DFT results

Q: What does PBEsol on rescaled r2SCAN geometries give for copper dialuminide (CuAl$_2$) in #140 (remark: not checked against measurements)?
A: The ballistic conductance per cross-sectional area of the bulk crystal for [110] transport at 300 K is 0.897 ×10¹⁵ S/m².

Task: estimate the HISS result for regular Zr-O bonding site near the all-amorphous interface of ZrO$_2$ on SiO$_2$ (2.1 Å into the amorphous ZrO2 from interface 1, total charge 0, reaction: Zr-O + H2O → Zr-OH + H-O) (remark: one path at one site in one model; the bonds that change differ from those named; an end point may not be fully relaxed; may include a change elsewhere in the stack; not checked against measurements).
Answer: E$_{IS}$ relative to neutral site + H$_2$O(g) -0.40 eV

Task: estimate the HSE06 on r2SCAN geometries result for an O atom (bonded to 3 In and 1 Zn; to 2 In and 1 Zn without the defect; 3.63 Å from the defect) at interstitial H (charge -1; as a hydroxyl; nearest metals In at 2.7 Å, In at 2.8 Å, In at 2.9 Å, Ga at 2.9 Å and Ga at 2.9 Å) in a-In–Ga–Zn–O with cation ratio In:Ga:Zn = 2:1:1 (remark: such values missed their lab check; a learned potential made the glass; metals trap two of the electrons, and in HSE06 such forms are almost never as stable as charge +1; includes a lasting rearrangement of the glass; the sign means little, as η is near 1).
Answer: oxygen-17 quadrupolar coupling C_Q 3.00 MHz

Q: What does r2SCAN-D4//ωB97X-D3(BJ) give for the removal of one hydrogen atom from an isolated AlHCl molecule to leave AlCl (remark: not checked against measurements)?
A: The bond strength (BDE, 0 K) is 1.75 eV.

Q: What does DFT-PBEsol give for RP-phase Sr$_4$Ti$_3$O$_{10}$ co-doped with 1 Al and 1 Nb at the Ti site per 2 f.u. (lowest arrangement found, stress-free, space group Cmmm, the ideal Ruddlesden-Popper cell's axes a ≤ b) (remark: not checked against measurements; its symmetry isn't settled)?
A: The lattice constant a is 3.883 Å, the b-axis lattice constant is 3.883 Å, the unit cell parameter c is 28.052 Å, the volume per formula unit is 211.50 Å³ and the average bond angle at anions shared by neighboring octahedra is 179.0 °.

Task: estimate the ωB97M-V//r2SCAN+rVV10 with a CCSD(T) cluster correction result for the ligand transfer F* + SiCl4 → Cl* + SiFCl3, which hands Cl to a top Si atom (originally bonded to 3 O and 1 F) on α-cristobalite SiO$_2$(101) slab with a surface concentration of 4.9 F atoms per nm² (1.63 nm² cell) (remark: not checked against measurements).
Answer: adsorption energy of the reactant in the initial state, negative when bound -0.37 eV, energy of the separated products relative to the separated reactants 0.00 eV, final-state energy before desorption, relative to the separated reactants -0.39 eV and reaction energy of the product desorption step 0.39 eV

Q: What does RPBE give for the (122) twin boundary in C54-phase TiSi$_2$ (with a the shortest axis and c the longest) (remark: not checked against measurements)?
A: The work of separation (W$_{sep}$) is 2.25 J/m².

Task: estimate the r2SCAN+rVV10 result for Au adatom on free-standing graphene with a divacancy (at the transition state for passing through).
Answer: distance from the sheet's mid-plane 0.09 Å, atoms-in-molecules (AIM) charge on Au 0.59 e, nearest-neighbor Au–C distance 1.98 Å and deformation energy of the sheet 3.34 eV

Q: What does DFT-HSE06 give for a Si dangling bond (backed by three O) with added H near the interface of SiO2 on Si(001) (model 2) (2.6 Å into the amorphous SiO2 from interface 1) (remark: one site in one model; its depth differs with its charge; a lower structure may be missing; this method missed its lab check)?
A: The H detachment energy to a free atom (electron chemical potential at the Si valence band top, positive if bound) is 4.24 eV.

Task: estimate the RPBE//rev-vdW-DF2 result for the reaction COH* → OH* + C* on Si-terminated tetragonal MoSi2(112) (remark: not checked against measurements; the surface itself rearranges).
Answer: reaction energy E$_{rxn}$, non-interacting separate adsorbates -0.94 eV

Task: estimate the r2SCAN+rVV10 result for a slab model of the monoclinic HfO$_2$ (111) surface (P21/c, free-standing, 5 cation layers) (with 1 HCl taken up on each face per 49 Å² cell) (remark: not checked against measurements).
Answer: separation of cation layers 1 and 2 (layer 1 outermost, mean of the two faces) 2.817 Å and separation of cation layers 2 and 3 (layer 1 outermost, mean of the two faces) 2.819 Å

Task: estimate the r2SCAN+rVV10 result for the band of the Al-F stretch of F bonded to Al (3 modes per cell) on AlN(0001), with three F for every four top Al atoms (1.0 nm² cell) (remark: the slab has an unscreened polarization field).
Answer: ω$_{harm}$ (lowest mode of the band) 793 cm^-1, maximum harmonic wavenumber among the band's modes 820 cm^-1, harmonic infrared absorption frequency for surface-normal polarisation 820 cm^-1 and IR frequency in the harmonic approximation, with the E-field along the surface 793 cm^-1